First-principles data

Task: estimate the LDA result for a neutral magnesium-site vacancy (V_Mg) in MgY2Cu2 (#127) (cell size N_atoms = 30).
Answer: density of states within about 0.4 eV of the Fermi level 0.861 states/eV per atom

Task: estimate the PBEsol result for the (010) surface of Na2HOBr (P21/m) (3.7 Å film) (remark: doubtful: this method may have relaxed the cell to another structure than the given one).
Answer: ionization potential 5.77 eV

Task: estimate the r²SCAN result for a neutral zinc-site vacancy (V_Zn) in MgCdZn2O4 (#111) (cell size N_atoms = 32).
Answer: mean outward shift of the defect site's first shell of neighbours 0.290 Å and largest shift of a host atom 0.332 Å

Q: What does LDA give for Mo3VS2Se6 (#6)?
A: The density of states within about 0.4 eV of the Fermi level is 0.319 states/eV per atom.

Task: estimate the r²SCAN result for the (010) facet of Al5P3As2 (#8) (film thickness 5.9 Å).
Answer: calculated smallest direct gap 0.838 eV

Q: What does N12 give for In4Se3S (Pm)?
A: The hole mass (harmonic mean over directions) is 0.229 m_e.

Q: What does r2SCAN+SOC give for RuRh3 (#194)?
A: The density of states within about 0.2 eV of the Fermi level is 1.377 states/eV per atom.

Q: What does HSE06 give for a neutral tin-site vacancy (V_Sn) in Sc2Zn2Sn (#127) (30-atom host supercell, chemical potentials taken from the elemental phases) (remark: doubtful: it includes the strain energy of another functional's geometry)?
A: The formation energy is 2.53 eV.

Q: What does SevenNet-l3i5 (machine-learned potential) give for a neutral hafnium-site vacancy (V_Hf) (next to 8 Hf and 4 In) in Hf6InAl (#123) (32-atom host supercell, chemical potentials taken from the elemental phases)?
A: The formation energy is 1.25 eV.

Q: What does LDA give for substitutional phosphorus on the tellurium site (P_Te) in a sheet of GeTiTe3 (1 in every 24 substituted)?
A: The density of states within about 0.4 eV of the Fermi level is 0.677 states/eV per atom.

Q: What does PET-OMat-S (machine-learned potential) give for Na10CuAgAs4 (P2/m)?
A: The shear modulus (Hill average) is 11.97 GPa, the Young's modulus (Hill average) is 30.94 GPa, the highest zone-centre vibration of the computed cell is 273.7 cm⁻¹, the energy of mixing from Na5AgAs2 and Na5CuAs2 in the R-3m structure is 1.373 meV/atom, the Poisson's ratio (Hill average) is 0.292 and the longitudinal speed of sound in a polycrystal is 3.650 km/s.

Q: What does mBEEF give for the (10-10) surface of Ta2RuN3 (P-62m) (8.9 Å film)?
A: The work function is 4.74 eV.

Q: What does PBEsol give for a (0001) thin film of Pd3Ni (thickness: approx. 9 Å)?
A: The density of states within about 0.2 eV of the Fermi level is 1.925 states/eV per atom, the spin polarisation near the Fermi level is -61.64 % and the largest spin moment on one atom is 0.915 μB.

Q: What does PET-MAD-S 1.6 (machine-learned potential) give for the (010) facet of Al5NAs4 (#8) (film thickness 3.8 Å)?
A: The surface energy is 0.56 J/m².

Task: estimate the optPBE-vdW result for the (010) facet of CdZn4S2Te3 (#8) (film thickness 4.2 Å).
Answer: ionization potential 5.79 eV

Task: estimate the r²SCAN result for Cl substituting for P in TiPt5P (P4/mmm) (1 in 4).
Answer: substitution energy 3.82 eV

Task: estimate the r2SCAN+rVV10 result for substitutional phosphorus on the arsenic site (P_As) (site 3 of 4) in CoPdAs6 (#12) (1 in every 24 substituted).
Answer: substitution energy -0.04 eV

Task: estimate the r2SCAN+SOC result for substitutional mercury on the zinc site (Hg_Zn) (site 1 of 3) in Sr2PdAg3Zn4 (#115) (25% Hg doping).
Answer: density of states within about 0.4 eV of the Fermi level 0.445 states/eV per atom

Task: estimate the r2SCAN+rVV10 result for CdZnO2 (#33).
Answer: calculated band gap 0.43 eV

Task: estimate the HISS result for the (10-10) facet of Zr3PtNi2Zn3 (#189) (film thickness 6.0 Å).
Answer: work function 3.56 eV

Q: What does PET-OMAD-S (machine-learned potential) give for Zr5In3 (#65)?
A: The formation energy is -0.31 eV per atom.

Q: What does vdW-DF2 give for AuTe2Cl (#8) (remark: doubtful: it includes the strain energy of another functional's geometry)?
A: The formation energy is -0.27 eV per atom.

Task: estimate the PBEsol result for the (110) surface of W5As4 (I4/m) (6.8 Å film).
Answer: density of states within about 0.2 eV of the Fermi level 0.781 states/eV per atom

Task: estimate the HSE06 result for the (11-20) facet of NaRhS2 (#164) (film thickness 3.6 Å) (remark: doubtful).
Answer: work function 5.15 eV